Ba2TiNbO6 (211) (Fm-3m)
functional: r²SCAN
work function φ: 2.75 eV

Y4AsSe3 (P63/mmc), (10-12) surface
functional: GGA-PBEsol
work function φ: 3.12 eV